First-principles data

Crystal; System; Theory; Remark; Mean cation Bader charge q_Bader in cation plane 7 [e]; Mean cation Bader charge q_Bader in cation plane 8 [e]
short-circuited TiN(111)/HfO2(001)/TiN(111) capacitor with a polar Pca2_1 film and Ti-terminated electrodes; 8 cation planes thick, rock-salt TiN strained to fit the film, abrupt single-domain model, polarization counted from cubic fluorite, with 1/2 F added for each outermost cation at its top interface, polarized away from the top interface, planes counted from the interface that the polarization points away from; r²SCAN+rVV10; not checked against measurements; 2.64; 1.89
short-circuited Mo(110)/Hf0.5Zr0.5O2(001)/Mo(110) capacitor with a polar Pca2_1 film; 8 cation planes thick, ordered alloy, bcc Mo strained to fit the film, abrupt single-domain model, polarization counted from cubic fluorite, with Pt in place of the metal of the electrode's first plane at its top interface, polarized away from the top interface, planes counted from the interface that the polarization points away from; r²SCAN+rVV10; "not checked against measurements; an electrode reconstructed"; 2.66; 2.29
short-circuited metal-insulator-metal stack (metal: W(110), insulator: wurtzite Al0.67Sc0.33N(0001)); 8 cation planes thick, ordered alloy with zigzag chains of the rarer cation, bcc W strained to fit the film, abrupt single-domain model, with 2/3 N added for each outermost cation at its top interface, polarized away from the top interface, planes counted from the interface that the polarization points away from; r²SCAN+rVV10; "not checked against measurements; an electrode reconstructed"; 2.23; 2.10
short-circuited metal-insulator-metal stack (metal: Au(111), insulator: wurtzite Zn0.67Mg0.33O(0001)); thickness 8 cation layers, zigzag-chain ordering of the minority cation, fcc-Au strained to the film's in-plane lattice, single domain, abrupt interfaces, P pointing from the first layer to the last; r²SCAN+rVV10; "not checked against measurements; an electrode reconstructed"; 1.40; 1.33